DFT results

Sulfur-site oxygen in 1T-PtS$_2$ in P$\bar{3}$m1 (at the allowed chemical potentials that minimize its formation energy) was studied in r2SCAN+rVV10 with HSE06 band edges, where its formation energy (charge 0, Fermi level at VBM) equals 1.26 eV, its formation energy (charge -1, Fermi level at VBM) equals 2.67 eV and its formation energy (charge -2, Fermi level at VBM) equals 4.27 eV.